At the PET-MAD-S 1.6 (machine-learned potential) level, LiLaF<sub>4</sub> [P4/mmm] (remark: without LO-TO splitting) shows a top zone-centre optical mode of 403 cm-1.

According to SevenNet-0 (machine-learned potential), Al<sub>2</sub>Ru<sub>3</sub>Cr [Cmmm] (remark: without LO-TO splitting) has a top zone-centre optical mode of 335 cm-1.

At the PBEsol level, In<sub>2</sub>NaAgS<sub>4</sub> [I-42m] (remark: without LO-TO splitting) shows a top zone-centre optical mode of 312 cm-1.

According to HSE06, NbB4 [Immm] (remark: without LO-TO splitting) has a top zone-centre optical mode of 835 cm-1.

At the LDA level, LiPbSeF [P4/nmm] (remark: without LO-TO splitting) shows a top zone-centre optical mode of 424 cm-1.

At the rVV10 level, C<sub>20</sub>H<sub>8</sub>I<sub>2</sub>Mn<sub>2</sub>O<sub>8</sub>S<sub>2</sub> [P-1] (remark: without LO-TO splitting) shows a top zone-centre optical mode of 3142 cm-1.

According to PET-OMat-S (machine-learned potential), Al<sub>2</sub>Cu<sub>2</sub>IrAg [Fmm2] (remark: without LO-TO splitting) has a top zone-centre optical mode of 380 cm-1.

At the PBEsol level, NbMoCo8Al2 [P3m1] (remark: without LO-TO splitting) shows a top zone-centre optical mode of 407 cm-1.